BaZn$_{2}$Si$_{2}$O$_{7}$ (Cmcm); r²SCAN; hole mass (harmonic mean over directions): 2.610 m_e; median energy of the optical transitions: 11.96 eV
AgAlO2 (P63/mmc), +2.4% shear strain between [11-20] and [1-100]; WC (remark: doubtful); hole mass (harmonic mean over directions): 2.246 m_e
HfWO$_{5}$ (C2/m), +1% uniaxial strain along [001], other dimensions held; r²SCAN; hole mass (harmonic mean over directions): 2.177 m_e; energy relative to the unstrained cell: 1.357 meV/atom; uniaxial stress, positive in tension: 3.484 GPa
BiOI, sheet; r²SCAN; hole mass (harmonic mean over directions): 0.492 m_e
LiNb$_{13}$O$_{33}$ (C2/m), +2.25% shear strain between [100] and [010]; PBEsol (remark: doubtful: the cells may differ in a second way, such as a distortion that only some of them made, so their differences needn't come from the stated change); hole mass (harmonic mean over directions): 7.827 m_e; energy relative to the unstrained cell: 0.305 meV/atom
Mg$_{3}$Hg$_{2}$S$_{3}$Te$_{2}$ (I$\bar{4}$m2); MS2 (remark: doubtful); hole mass (harmonic mean over directions): 0.345 m_e
BaP$_{3}$ (P2$_{1}$/c); LDA (remark: doubtful); hole mass (harmonic mean over directions): 0.641 m_e
CdAlBSnO$_{6}$ (R3); PBEsol (remark: doubtful); hole mass (harmonic mean over directions): 1.542 m_e